First-principles data

r2SCAN+D3(BJ) run on BiSc2LiO6 in #146, Sb dopant on a Bi site, 25% Sb finished: computed largest eigenvalue gap in the neighborhood of the Fermi level = 2.723 eV, computed occupied-unoccupied gap = 2.723 eV